DFT results

| Compound | Symmetry | Case | Functional | Remark | Result |
|---|---|---|---|---|---|
| Ca$_{4}$NaF$_{10}$ | C2/m, No. 12 | - | r2SCAN shifted to the HSE06 gap | - | Abbe number 4.7 |
| Zn$_{2}$SrO$_{3}$ | Immm, No. 71 | point defect Al$_{\mathrm{Zn}}$, in the growth limit that most favours this defect | r2SCAN with HSE06 band edges | further charges may be stable | formation energy with Fermi level in mid gap -0.39 eV |
| MgBaO$_{2}$ | Cmcm, No. 63 | point defect Ba$_{\mathrm{i}}$, in the growth limit that most favours this defect | r2SCAN with HSE06 band edges | further charges may be stable | formation energy with Fermi level in mid gap 2.55 eV |
| Al$_{6}$Pd$_{4}$La | P$\bar{6}$m2, No. 187 | - | r2SCAN | - | lowest plasmon 14.16 eV |
| R$\bar{3}$ Ba$_{2}$BiSbO$_{6}$(01$\bar{1}$2) grown on Pm$\bar{3}$m SrTiO$_{3}$(100) | - | - | r2SCAN+rVV10 with HSE06 band edges | - | valence offset (film less substrate) 1.07 eV; conduction offset (film less substrate) 0.33 eV |
| IrBa$_{6}$N | C2/m, No. 12 | - | r2SCAN+rVV10 | - | states at the Fermi level 0.56 per eV per atom |
| Zn$_{3}$Se$_{2}$S | Cc, No. 9 | - | r2SCAN | - | hole polaron mass 0.80 m_e |
| wadsleyite (Mg$_{2}$SiO$_{4}$) | Imma, No. 74 | point defect Cl$_{\mathrm{O}}$, crystallographic site 4e at (0, 0.25, 0.78), synthesis conditions most favoring the defect | r2SCAN with HSE06 band edges | further charges may be stable | formation energy with Fermi level in mid gap 1.92 eV |
| Sc3PtSn3 | C2/m | - | r2SCAN | - | field gradient Vzz (Pt) 8.31 ×10²¹ V/m²; field gradient's asymmetry (Pt) 0.83 |
| C12H4Br4O2 | P21/c | - | r2SCAN+rVV10 shifted to the HSE06 gap | - | refractive index at 589 nm 0.96 |
| RuMn$_{3}$Nb$_{2}$ | C2, No. 5 | - | r2SCAN | - | field gradient Vzz (Nb) -2.00 ×10²¹ V/m²; field gradient's asymmetry (Nb) 0.39; quadrupole coupling size (Nb) 15.5 MHz; highest NQR line (Nb) 2.55 MHz; field gradient Vzz (Ru) -1.14 ×10²¹ V/m²; field gradient's asymmetry (Ru) 0.16 |
| Sr2Pd3AuSn4 | P-4m2 | - | r2SCAN | - | quadrupole coupling size (Au) 55.5 MHz; highest NQR line (Au) 27.7 MHz |
| Bi$_{2}$TeSe$_{2}$ | R3m, No. 160 | holes | r2SCAN + spin-orbit coupling | The undoped crystal's own electrons and holes change the coefficient by 10 μV/K or more up to 10¹⁸ per cm³ at 300 K, up to 10¹⁹ at 600 K and up to 10²⁰ at 900 K, and the second set's often at heavier doping and lower temperature too. Those values, of which some even have their sign reversed, hang on the gap, and on giving electrons and holes the same relaxation time. r2SCAN usually makes a gap too narrow. HSE06 gives these bands a gap of 0.05 eV | Seebeck coefficient at 900 K (doping 1e+18 per cm³) -1 μV/K; Seebeck coefficient at 900 K (doping 1e+19 per cm³) 39 μV/K |
| Na2UF8 | I4/mmm | Sm on Na's site, in the growth that favours it most | r2SCAN with HSE06 band edges | further charges may be stable | formation energy with Fermi level in mid gap 0.38 eV |
| Ia$\bar{3}$d Y$_{3}$Al$_{5}$O$_{12}$(110) covered by Pbcn Rh$_{2}$S$_{3}$(001) | - | - | r2SCAN+rVV10 | - | work of separation 0.95 J/m²; interface dipole 0.12 eV |
| AlPt$_{2}$ | Pnma, No. 62 | - | r2SCAN | - | lowest plasmon 21.07 eV |
| Fd$\bar{3}$m C(110) covered by P6$_{3}$/mmc InSe(0001) | - | - | r2SCAN+rVV10 | - | work of separation 0.34 J/m²; interface dipole 0.04 eV |
| Ir$_{4}$TbB$_{4}$ | P4$_{2}$/n, No. 86 | 193Ir Mössbauer resonance | r2SCAN | - | quadrupole splitting (Ir) 2.00 mm/s; field gradient Vzz (Ir) 11.7 ×10²¹ V/m²; field gradient's asymmetry (Ir) 0.85 |
| Sn$_{9}$TiO$_{20}$ | C2/m, No. 12 | point defect Al$_{\mathrm{Sn}}$, Wyckoff 2c, x = 0, y = 0, z = 0.5, in the chemical potential limit that most favors the defect | r2SCAN with HSE06 band edges | further charges may be stable | formation energy with Fermi level in mid gap 1.38 eV |
| FeSc$_{6}$Sb$_{2}$ | P$\bar{6}$2m, No. 189 | - | r2SCAN | - | mean spins by Hirshfeld partitioning (Fe) 2.18 μB |
| RuMnSi$_{2}$ | Pmma, No. 51 | - | r2SCAN | - | magnon bandwidth 189 meV; spin wave stiffness 449 meV Å²; exchange stiffness 2.6 pJ/m |
| Co3Rh5 | Cmmm | - | r2SCAN + spin-orbit coupling | - | magnetic anisotropy constant 0.74 MJ/m³; magnetic anisotropy energy 0.16 meV per magnetic atom; magnetic anisotropy field 1.7 T; magnetic hardness parameter 0.88; bound on the energy product 239 kJ/m³ |
| CuMnPdO4 | Imma | - | r2SCAN + spin-orbit coupling | - | orbital moments (spins along c, Mn) -0.018 μB |
| BaNaP$_{3}$O$_{9}$ | P2$_{1}$2$_{1}$2$_{1}$, No. 19 | temperature: 600 K | r2SCAN | - | frequency below which heat is carried (90%) 542 cm-1 |